DFT results

We ran LAK ΔSCF on r²SCAN geometries on an O atom (neighbours Ga at 2.05 Å (which has 5 O), In at 2.16 Å (5 O), In at 2.21 Å (4 O), In at 2.23 Å (5 O); 2.44 Å from the defect) at an O vacancy (charge 0; the missing O was bonded to 2 In and 1 Ga; nearest metals In at 2.4 Å, In at 2.5 Å, Ga at 3.1 Å, Ga at 3.4 Å and In at 3.5 Å) in low-density a-InGaZnO₄ (ρ = 5.24 g/cm³) (remark: not checked against measurements; a learned potential made the glass) and found that its O 1s chemical shift in binding energy, referenced to the average of all O sites in the defect-free film is 0.47 eV.